Compound  Space group  Case  Method  Average DOS within approximately ±0.4 eV of the Fermi level [states/eV per atom]
rhombohedral PtRb4As2  R-3m  phosphorus on the arsenic site (P_As), substituted fraction x = 1/8  r2SCAN+SOC  0.640
hexagonal Sn2MnZr6  P-62m  neutral zirconium on the tin site (Zr_Sn), 27-atom supercell  OFR2  1.090